{"compound": "zinc cadmium sulfide ZnCdS2", "space_group": "P-4m2", "method": "mBEEF", "energy of mixing from ZnS and CdS in the F-43m structure [meV/atom]": 20.30}
{"compound": "zinc cadmium sulfide Zn3CdS4", "space_group": "P-43m", "method": "HSE06", "remark": "doubtful: it includes the strain energy of another functional's geometry", "energy of mixing from ZnS and CdS in the F-43m structure [meV/atom]": 14.74}